Compound  Space group  System  Method  Result
Li2Sr2As2Te  R-3m  gap: HSE06, wavelength: 589, thickness: 500  PBE with independent particles and HSE06's gap  IPA optical dielectric constant 8.10
BaMgBiH  P3m1, no. 156  -  r²SCAN with independent particles and r²SCAN's gap  IPA optical dielectric constant 8.95; polarization-dependent absorption edge shift 0.17 eV
PtGeS  Pca2$_1$, no. 29  -  an independent-particle absorption spectrum (r²SCAN, shifted to HSE06's gap)  IPA optical dielectric constant 14.76; IPA birefringence Δn(0) in the static limit 0.027; long-wavelength refractive index (IPA) 3.84; polarization-dependent absorption edge shift 0.00 eV; theoretical energy of the absorption threshold above the fundamental gap 0.58 eV
Hg3SnF6  P-1  -  r²SCAN+rVV10 with independent particles and HSE06's gap  IPA optical dielectric constant 4.46; polarization-dependent absorption edge shift 0.20 eV; maximum theoretical power conversion efficiency (PCE) of a solar absorber layer 500 nm thick 5.4 %; α(589 nm) 0.00 per μm